DFT results

transition-state theory on rev-vdW-DF2//r2SCAN+rVV10 run on otherwise H-covered Si(110), reaction PH3(g) → PH2* + H* (dissociative adsorption) at two bonded surface atoms (bare Si and bare Si), 1.25 nm² cell (remark: r2SCAN+rVV10 missed its lab check on barriers) finished: log₁₀ of the first-order rate constant for reaction from the adsorbed state, in s⁻¹, at 800 °C = 10.5, log₁₀ of the first-order rate constant for reaction from the adsorbed state, in s⁻¹, at 1000 °C = 10.9
transition-state theory on ωB97M-V//r2SCAN+rVV10 run on α-cristobalite SiO2(101) surface with a single-silanol density of 4.9 nm⁻², reaction O-H* + PO(OMe)3 → O-PO(OMe)2* + MeOH (first ligand exchange), periodic surface cell, 1.63 nm² (remark: r2SCAN+rVV10 missed its lab check on barriers) finished: log₁₀ of the first-order rate constant for reaction from the adsorbed state, in s⁻¹, at 400 °C = -3.2
transition-state theory on RPBE//r2SCAN+rVV10 run on pristine Ru(0001) surface, reaction MoCl4* → MoCl3* + Cl* (further dissociation; following MoCl5 → MoCl4* + Cl*; the grafted Mo is bonded to one Ru of the surface), periodic surface cell, 1.01 nm² (remark: not checked against measurements) finished: log10 of k in 1/s for the activated step at a temperature of 100 °C = 10.2, log10 of k in 1/s for the activated step at a temperature of 200 °C = 10.8, log10 of k in 1/s for the activated step at a temperature of 300 °C = 11.2, log10 of k in 1/s for the activated step at a temperature of 400 °C = 11.4
transition-state theory on r2SCAN+rVV10 run on H-covered Si(001)-2×1, with its top two layers of Ge, reaction H* + H* → H2(g) (recombinative desorption) at neighbouring atoms of two dimers in one row (Ge-H and Ge-H), periodic surface cell, 2.36 nm² (remark: this method missed its lab check on barriers) finished: log10 of k in 1/s for the activated step at a temperature of 400 °C = 2.0, log10 of k in 1/s for the activated step at a temperature of 600 °C = 4.9, log10 of k in 1/s for the activated step at a temperature of 800 °C = 6.7, log10 of k in 1/s for the activated step at a temperature of 1000 °C = 8.0